DFT results

Compound	Case	Method	Remark	net per-cycle Ir growth at 400 °C [atoms/nm²]
thermal ALD of Ir on Ir(111) using Ir(acac)(CO)2 and SiH4	doses: 10 Pa for 2 s then 100 Pa for 10 s, with 5 s purges, acac: acetylacetonate	a mean-field microkinetic model on r2SCAN+rVV10//rev-vdW-DF2 (worse than guessing on published processes)	this model missed its lab check; the model has no sink for the precursor's carbon, so any that stays limits growth; unlimited, CVD-like growth from an endless supply of gas, with solid Si favoured	7.4